First-principles data

compound  space group  system  measured  theory  lattice constant a [Å]  lattice constant b [Å]  lattice constant c [Å]  density [g/cm³]  mean distance to the nearest neighbour [Å]
MnB4  Pnnm  AFM, alternating (001) planes  MnB4 (monoclinic): density 4.45 g/cm³ (theoretical density from lattice)  PBE  4.609  5.362  2.942  4.484  1.775